{"compound": "W(CH3)Br4* → WBr4* + CH3* on W(110)", "method": "rev-vdW-DF2", "remark": "the saddle has no imaginary mode on a rigid slab; further bonds break past the saddle", "ZPE difference between transition state and initial state [eV]": -0.02}
{"compound": "SiO2/Si0.75Ge0.25(110) interface with the Si0.75Ge0.25 strained to Si", "system": "Si dangling bond (backed by three Si, a centre of the Pb family) near the interface, 0.7 Å into the Si0.75Ge0.25 from interface 2, total charge 0, reaction: Si-H + H2O → Si-OH + H2", "method": "r2SCAN", "remark": "one path at one site in one model; the bonds that change differ from those named; the reactants have a lower arrangement; the products have a lower arrangement; only H's modes are counted, with one too many at the saddle; not checked against measurements", "vibrational zero-point term in the forward activation barrier for ¹H [eV]": -0.069, "change in forward barrier height due to zero-point energy, deuterated [eV]": -0.049, "ZPE(transition state) − ZPE(final state) for hydrogen [eV]": 0.009, "zero-point contribution to the barrier of the back reaction with deuterium [eV]": 0.007, "reaction ZPE change, products minus reactants, with ¹H [eV]": -0.078, "zero-point energy correction to the reaction energy, with deuterium [eV]": -0.055}
{"compound": "N vacancy near the interface of Si3N4 on the polar faces of Al0.25Ga0.75N", "system": "0.8 Å into the Al0.25Ga0.75N from interface 2, the N face, (000-1), of Al0.25Ga0.75N against Si3N4, total charge +1, reaction: the N vacancy + H2 → 2 H on its cations", "method": "r2SCAN", "remark": "one path at one site in one model; the start was held apart, and is no minimum; the H2 is bound to the site; a doubtful saddle; no saddle lies above both ends; more than one step, with one saddle converged; the path dips below its end; only H's modes are counted; not checked against measurements", "vibrational zero-point term in the forward activation barrier for ¹H [eV]": 0.000, "change in forward barrier height due to zero-point energy, deuterated [eV]": 0.000, "ZPE(transition state) − ZPE(final state) for hydrogen [eV]": -0.020, "zero-point contribution to the barrier of the back reaction with deuterium [eV]": -0.014, "reaction ZPE change, products minus reactants, with ¹H [eV]": 0.020, "zero-point energy correction to the reaction energy, with deuterium [eV]": 0.014}
{"compound": "near-interface O vacancy at Al2O3 on cation-terminated In0.5Ga0.5As(001)", "system": "5.8 Å into the amorphous Al2O3 from interface 1, the upper cation-terminated (001) face of In0.5Ga0.5As against Al2O3, total charge 0, reaction: the O vacancy + H2 → 2 H on its cations", "method": "r2SCAN", "remark": "one path at one site in one model; the H2 is bound to the site; only H's modes are counted, with one too many at the saddle; not checked against measurements", "vibrational zero-point term in the forward activation barrier for ¹H [eV]": -0.042, "change in forward barrier height due to zero-point energy, deuterated [eV]": -0.030, "ZPE(transition state) − ZPE(final state) for hydrogen [eV]": -0.051, "zero-point contribution to the barrier of the back reaction with deuterium [eV]": -0.036, "reaction ZPE change, products minus reactants, with ¹H [eV]": 0.009, "zero-point energy correction to the reaction energy, with deuterium [eV]": 0.006}
{"compound": "an O vacancy near the interface of Al2O3 on Si(001)", "system": "6.7 Å into the amorphous Al2O3 from interface 1, the upper (001) face of Si against Al2O3, total charge 0, reaction: the O vacancy + H2 → 2 H on its cations", "method": "r2SCAN", "remark": "one path at one site in one model; the reactants have a lower arrangement; only H's modes are counted; not checked against measurements", "vibrational zero-point term in the forward activation barrier for ¹H [eV]": -0.059, "change in forward barrier height due to zero-point energy, deuterated [eV]": -0.042, "ZPE(transition state) − ZPE(final state) for hydrogen [eV]": -0.061, "zero-point contribution to the barrier of the back reaction with deuterium [eV]": -0.043, "reaction ZPE change, products minus reactants, with ¹H [eV]": 0.002, "zero-point energy correction to the reaction energy, with deuterium [eV]": 0.001}
{"compound": "O vacancy near the interface of SiO2 on both polar faces of 4H-SiC", "system": "3.1 Å into the amorphous SiO2 from interface 1, the Si face, (0001), of 4H-SiC against SiO2, total charge 0, reaction: Si-Si + HF → Si-F + H-Si", "method": "r2SCAN", "remark": "one path at one site in one model; only H's modes are counted, with one too many at the saddle; not checked against measurements", "vibrational zero-point term in the forward activation barrier for ¹H [eV]": -0.087, "change in forward barrier height due to zero-point energy, deuterated [eV]": -0.062, "ZPE(transition state) − ZPE(final state) for hydrogen [eV]": -0.064, "zero-point contribution to the barrier of the back reaction with deuterium [eV]": -0.045, "reaction ZPE change, products minus reactants, with ¹H [eV]": -0.023, "zero-point energy correction to the reaction energy, with deuterium [eV]": -0.017}
{"compound": "gallium dangling bond back-bonded to three arsenic atoms near the interface of HfO2 with the (110) surface of GaAs", "system": "1.0 Å into the GaAs from interface 1, the upper (110) face of GaAs against HfO2, total charge 0, reaction: Ga• + HF → Ga-F + H", "method": "r2SCAN", "remark": "one path at one site in one model; the released atom ends up bonded, not free; an end point may not be fully relaxed; more than one step, with one saddle converged; the path dips below its start; only H's modes are counted; not checked against measurements", "vibrational zero-point term in the forward activation barrier for ¹H [eV]": -0.130, "change in forward barrier height due to zero-point energy, deuterated [eV]": -0.092, "ZPE(transition state) − ZPE(final state) for hydrogen [eV]": -0.061, "zero-point contribution to the barrier of the back reaction with deuterium [eV]": -0.043, "reaction ZPE change, products minus reactants, with ¹H [eV]": -0.068, "zero-point energy correction to the reaction energy, with deuterium [eV]": -0.048}
{"compound": "an O vacancy near the interface of Al2O3 on GaN(0001)", "system": "1.1 Å into the amorphous Al2O3 from interface 1, the Ga face, (0001), of GaN against Al2O3, total charge +2, reaction: H in the O vacancy + H on a nearby anion → the vacancy + H2", "method": "r2SCAN", "remark": "one path at one site in one model; only H's modes are counted; not checked against measurements", "vibrational zero-point term in the forward activation barrier for ¹H [eV]": -0.112, "change in forward barrier height due to zero-point energy, deuterated [eV]": -0.079, "ZPE(transition state) − ZPE(final state) for hydrogen [eV]": 0.025, "zero-point contribution to the barrier of the back reaction with deuterium [eV]": 0.017, "reaction ZPE change, products minus reactants, with ¹H [eV]": -0.137, "zero-point energy correction to the reaction energy, with deuterium [eV]": -0.097}
{"compound": "Ru(CO)5* → Ru(CO)4* + CO* on Ru(0001)", "method": "rev-vdW-DF2", "remark": "it probably has a faster way to split", "ZPE difference between transition state and initial state [eV]": -0.01}
{"compound": "normal Al–O bond near the Al2SiO5/GaN interface on the (0001) face", "system": "1.4 Å into the amorphous Al2SiO5 from interface 1, the Ga face, (0001), of GaN against Al2SiO5, total charge 0, reaction: among the atoms of Al-O + HF, a step that breaks O-H, O-Al, O-Al, Al-F, Al-O and Al-F and forms O-H, Al-O, Al-F and Al-O", "method": "r2SCAN", "remark": "one path at one site in one model; a more direct path may be much lower; an end point may not be fully relaxed; more than one step, with one saddle converged; the path dips below its end; only H's modes are counted; not checked against measurements", "vibrational zero-point term in the forward activation barrier for ¹H [eV]": -0.151, "change in forward barrier height due to zero-point energy, deuterated [eV]": -0.107, "ZPE(transition state) − ZPE(final state) for hydrogen [eV]": -0.128, "zero-point contribution to the barrier of the back reaction with deuterium [eV]": -0.091, "reaction ZPE change, products minus reactants, with ¹H [eV]": -0.023, "zero-point energy correction to the reaction energy, with deuterium [eV]": -0.016}
{"compound": "regular Si-Ge bond near the interface of SiO2 on Ge(001)", "system": "0.2 Å into the amorphous SiO2 from interface 2, total charge 0, reaction: Si-Ge + H2O → Si-OH + H-Ge", "method": "r2SCAN", "remark": "one path at one site in one model; only H's modes are counted, with one too many at the saddle; not checked against measurements", "vibrational zero-point term in the forward activation barrier for ¹H [eV]": -0.098, "change in forward barrier height due to zero-point energy, deuterated [eV]": -0.069, "ZPE(transition state) − ZPE(final state) for hydrogen [eV]": -0.007, "zero-point contribution to the barrier of the back reaction with deuterium [eV]": -0.005, "reaction ZPE change, products minus reactants, with ¹H [eV]": -0.091, "zero-point energy correction to the reaction energy, with deuterium [eV]": -0.064}
{"compound": "intact Hf–O bond close to the interface between amorphous HfO2 and the amorphous SiO2 beneath it (model 2)", "system": "0.9 Å into the amorphous HfO2 from interface 1, total charge 0, reaction: among the atoms of Hf-O + H2, a step that breaks Hf-O and H-H and forms Hf-O, Hf-H, Hf-O and O-H", "method": "r2SCAN", "remark": "one path at one site in one model; a more direct path may be much lower; may include a change elsewhere in the stack; the end differs between HSE06 and r2SCAN; only H's modes are counted; not checked against measurements", "vibrational zero-point term in the forward activation barrier for ¹H [eV]": 0.003, "change in forward barrier height due to zero-point energy, deuterated [eV]": 0.002, "ZPE(transition state) − ZPE(final state) for hydrogen [eV]": -0.031, "zero-point contribution to the barrier of the back reaction with deuterium [eV]": -0.022, "reaction ZPE change, products minus reactants, with ¹H [eV]": 0.034, "zero-point energy correction to the reaction energy, with deuterium [eV]": 0.024}
{"compound": "dissociation of adsorbed HCOOH into adsorbed HCOO and H on Mo(110) with 2.3 preadsorbed Cp ligands per nm²", "system": "1.75 nm² cell", "method": "rev-vdW-DF2", "ZPE difference between transition state and initial state [eV]": -0.16}
{"compound": "a Si dangling bond (backed by two Si and one O) near the interface of SiO2 on Si(001) (model 3)", "system": "0.7 Å into the Si from interface 2, total charge -1, reaction: Si-H + H in a bond of the channel → bare Si + H2", "method": "r2SCAN", "remark": "one path at one site in one model; the bonds that change differ from those named; more than one step, with one saddle converged; the products have a lower arrangement; only H's modes are counted; the same calculation in HSE06 missed its lab check", "vibrational zero-point term in the forward activation barrier for ¹H [eV]": -0.139, "change in forward barrier height due to zero-point energy, deuterated [eV]": -0.098, "ZPE(transition state) − ZPE(final state) for hydrogen [eV]": -0.099, "zero-point contribution to the barrier of the back reaction with deuterium [eV]": -0.070, "reaction ZPE change, products minus reactants, with ¹H [eV]": -0.040, "zero-point energy correction to the reaction energy, with deuterium [eV]": -0.028}
{"compound": "O vacancy near the interface of SiO2 on the polar faces of GaN", "system": "1.1 Å into the amorphous SiO2 from interface 2, the N face, (000-1), of GaN against SiO2, total charge +1, reaction: Si-H-Si → Si-Si + H on a nearby anion", "method": "r2SCAN", "remark": "one path at one site in one model; only H's modes are counted; not checked against measurements", "vibrational zero-point term in the forward activation barrier for ¹H [eV]": -0.071, "change in forward barrier height due to zero-point energy, deuterated [eV]": -0.050, "ZPE(transition state) − ZPE(final state) for hydrogen [eV]": -0.139, "zero-point contribution to the barrier of the back reaction with deuterium [eV]": -0.098, "reaction ZPE change, products minus reactants, with ¹H [eV]": 0.068, "zero-point energy correction to the reaction energy, with deuterium [eV]": 0.048}
{"compound": "threefold-coordinated Ge atom bonded to two Ge and one O, close to the Al2O3/Ge(001) interface", "system": "0.3 Å into the Ge from interface 2, the lower (001) face of Ge against Al2O3, total charge 0, reaction: Ge-H + H′2 → Ge-H′ + HH′", "method": "r2SCAN", "remark": "one path at one site in one model; more than one step, with one saddle converged; only H's modes are counted; not checked against measurements", "vibrational zero-point term in the forward activation barrier for ¹H [eV]": -0.049, "change in forward barrier height due to zero-point energy, deuterated [eV]": -0.035, "ZPE(transition state) − ZPE(final state) for hydrogen [eV]": -0.048, "zero-point contribution to the barrier of the back reaction with deuterium [eV]": -0.034, "reaction ZPE change, products minus reactants, with ¹H [eV]": -0.001, "zero-point energy correction to the reaction energy, with deuterium [eV]": -0.001}
{"compound": "C dangling bond (backed by three C) near the SiO2/diamond(111) interface", "system": "0.7 Å into the diamond from interface 1, total charge +1, reaction: C-H + H on an anion → bare C + H2", "method": "r2SCAN", "remark": "one path at one site in one model; only H's modes are counted; not checked against measurements", "vibrational zero-point term in the forward activation barrier for ¹H [eV]": -0.221, "change in forward barrier height due to zero-point energy, deuterated [eV]": -0.157, "ZPE(transition state) − ZPE(final state) for hydrogen [eV]": 0.016, "zero-point contribution to the barrier of the back reaction with deuterium [eV]": 0.011, "reaction ZPE change, products minus reactants, with ¹H [eV]": -0.237, "zero-point energy correction to the reaction energy, with deuterium [eV]": -0.167}
{"compound": "Ge_2Si≡Ge• centre near the interface of SiO2 on relaxed Si0.25Ge0.75(001)", "system": "0.5 Å into the Si0.25Ge0.75 from interface 2, total charge 0, reaction: Ge-H + H′2 → Ge-H′ + HH′", "method": "r2SCAN", "remark": "one path at one site in one model; only H's modes are counted; the same calculation in HSE06 missed its lab check", "vibrational zero-point term in the forward activation barrier for ¹H [eV]": -0.038, "change in forward barrier height due to zero-point energy, deuterated [eV]": -0.027, "ZPE(transition state) − ZPE(final state) for hydrogen [eV]": -0.110, "zero-point contribution to the barrier of the back reaction with deuterium [eV]": -0.078, "reaction ZPE change, products minus reactants, with ¹H [eV]": 0.072, "zero-point energy correction to the reaction energy, with deuterium [eV]": 0.051}
{"compound": "an O vacancy near the interface of amorphous Al2O3 on amorphous InGa3Zn2O8", "system": "2.3 Å into the amorphous InGa3Zn2O8 from interface 2, total charge 0, reaction: the O vacancy + H2 → 2 H on its cations", "method": "r2SCAN", "remark": "one path at one site in one model; only one step of a longer route, starting from an intermediate; only H's modes are counted; not checked against measurements", "vibrational zero-point term in the forward activation barrier for ¹H [eV]": -0.063, "change in forward barrier height due to zero-point energy, deuterated [eV]": -0.044, "ZPE(transition state) − ZPE(final state) for hydrogen [eV]": -0.009, "zero-point contribution to the barrier of the back reaction with deuterium [eV]": -0.007, "reaction ZPE change, products minus reactants, with ¹H [eV]": -0.053, "zero-point energy correction to the reaction energy, with deuterium [eV]": -0.038}
{"compound": "a Ge dangling bond (backed by three Ge) near the interface of GeO2 on Ge(001)", "system": "0.9 Å into the Ge from interface 1, total charge 0, reaction: Ge-H + HCl → Ge-Cl + H2", "method": "r2SCAN", "remark": "one path at one site in one model; only H's modes are counted; not checked against measurements", "vibrational zero-point term in the forward activation barrier for ¹H [eV]": -0.076, "change in forward barrier height due to zero-point energy, deuterated [eV]": -0.054, "ZPE(transition state) − ZPE(final state) for hydrogen [eV]": -0.075, "zero-point contribution to the barrier of the back reaction with deuterium [eV]": -0.053, "reaction ZPE change, products minus reactants, with ¹H [eV]": -0.001, "zero-point energy correction to the reaction energy, with deuterium [eV]": -0.001}
{"compound": "O transfer to the surface (MoO2Cl2* → MoOCl2* + O*) on the Si-terminated (112) slab of tetragonal MoSi2 with a preadsorbed H layer of 7.3 atoms nm⁻²", "system": "1.24 nm² cell", "method": "rev-vdW-DF2", "remark": "the surface itself rearranges; the layer rearranges into a higher form than its reference, and a lower one may exist", "ZPE difference between transition state and initial state [eV]": -0.03}